DFT results

Q: What does PET-MAD-S 1.6 (machine-learned potential) give for Rb2GeH5F [I4mm]?
A: The bulk modulus B is 17 GPa.

Task: estimate the MACE-MPA-0 (machine-learned potential) result for Heusler TiRu2Al [Fm-3m].
Answer: bulk modulus B 199 GPa

Task: estimate the r2SCAN result for Pb7S5Se2 [C2/m].
Answer: formation enthalpy -0.68 eV/atom

Task: estimate the HSE06 result for TaZr2TiN2 [Amm2].
Answer: theoretical bandgap energy 0.00 eV

Task: estimate the r2SCAN result for K2CdSnCl6 [R3] (using the K2CdSnBr6 cell parameters).
Answer: theoretical smallest valence-to-conduction band gap at the same k-point 3.039 eV

Task: estimate the PBEsol+D3(BJ) result for Al2Ga2N3As [P3m1] (remark: doubtful: it includes the strain energy of another functional's geometry).
Answer: formation enthalpy -0.56 eV/atom

Q: What does r2SCAN give for WNi4 [I4/m]?
A: The elastic modulus C33 is 346.2 GPa, the elastic modulus C44 is 157.6 GPa, the Voigt-Reuss-Hill Poisson ratio ν_VRH is 0.322, the polycrystalline longitudinal sound velocity is 5.740 km s⁻¹, the polycrystalline shear wave velocity is 2.943 km s⁻¹ and the elastic-constant Debye temperature TD is 436.6 K.

Task: estimate the rev-vdW-DF2 result for Sc6SeTe8 [P3m1] (+2% (0001) biaxial strain, out-of-plane dimension fixed).
Answer: strain-induced change in total energy 6.309 meV per atom and average in-plane normal stress (+ tensile, − compressive) 1.744 GPa

Q: What does mBJ give for V2CoIrSi2 [P-4m2]?
A: The harmonic average of the effective mass of holes over crystal directions is 0.556 m₀.

Q: What does r2SCAN give for SrPbGe2O6 [Fm-3m] (+0.75% uniaxial strain along [111])?
A: The strain-induced change in total energy is 0.609 meV per atom and the σ (uniaxial, tension positive) is 2.746 GPa.

Experimentally, In2O3 (cubic, Ia-3) at ambient pressure has a band gap of 2.8 eV.
Q: What does HSE06 give for In2O3 [C2/m] (at 4 GPa)?
A: The theoretical smallest valence-to-conduction band gap at the same k-point is 2.321 eV.

Q: What does optPBE-vdW give for CuMoSe4 [P1] (ordered, space group P1, 67% unlike pairs) (remark: doubtful: a label or description may not fit the structure that was computed)?
A: The average DOS within approximately ±0.4 eV of the Fermi level is 0.560 states/eV per atom.

Q: What does HSE06 give for Hf3Co2Ni2Si5 [Pmm2] (remark: doubtful: it includes the strain energy of another functional's geometry)?
A: The formation enthalpy is -0.54 eV/atom.

Task: estimate the HSE06 result for Zr4InGaC2 [R-3m].
Answer: formation enthalpy -0.85 eV/atom

Q: What does non-SCC DFTB+LJ (tight binding) give for C18H12F4 [P-1] (+2% uniaxial strain along [010], other dimensions held) (remark: doubtful)?
A: The harmonic average of the effective mass of holes over crystal directions is 3.615 m₀.

Task: estimate the r2SCAN result for cadmium monoxide [Fm-3m].
Answer: Voigt–Reuss–Hill shear modulus 52.12 GPa, polycrystalline Young's modulus (Hill) 140.1 GPa, elastic modulus C11 220.2 GPa, elastic modulus C12 114.2 GPa, elastic modulus C44 51.55 GPa and Voigt-Reuss-Hill Poisson ratio ν_VRH 0.344

Q: What does WC give for MnAu2Ag6 [P-1] (uniaxial strain ε = -2% along [100])?
A: The magnetic moment per atom is 0.47 μB/atom.

Task: estimate the PBEsol result for Ti5Cd2 [C2/m].
Answer: average DOS within approximately ±0.2 eV of the Fermi level 1.336 states/eV per atom

Task: estimate the r2SCAN result for Fe7Pt3PdNi3 [P4mm] (using the Fe7Co3PdNi3 cell parameters) (remark: doubtful: it relaxed to a cell whose proportions differ from the given one's by over 8%).
Answer: magnetic moment per atom 1.80 μB/atom

Task: estimate the HSE06 result for Cs3RhF6 [C2/m] (+2% axial strain along [010] at fixed cross-section).
Answer: theoretical bandgap energy 4.64 eV

Q: What does r2SCAN give for YFe2Al2 [I4/mmm] (without spin polarization)?
A: The mean atomic volume is 16.0 Å^3/atom.

Task: estimate the PBEsol result for RuAsSe [P21].
Answer: harmonic average of the effective mass of holes over crystal directions 0.782 m₀, Voigt–Reuss–Hill shear modulus 97.38 GPa, polycrystalline Young's modulus (Hill) 241.4 GPa, Voigt-Reuss-Hill Poisson ratio ν_VRH 0.239 and polycrystalline longitudinal sound velocity 5.914 km s⁻¹

Q: What does GW (G₀W₀@PBEsol) give for Be2Hf [P6/mmm] (uniaxial strain ε = +0.75% along [11-20])?
A: The theoretical bandgap energy is 0.00 eV.

Task: estimate the rev-vdW-DF2 result for osmium tetraoxide [I-42m].
Answer: Voigt–Reuss–Hill shear modulus 7.98 GPa, polycrystalline Young's modulus (Hill) 19.38 GPa, elastic modulus C11 22.71 GPa, elastic modulus C12 0.79 GPa and elastic modulus C13 8.44 GPa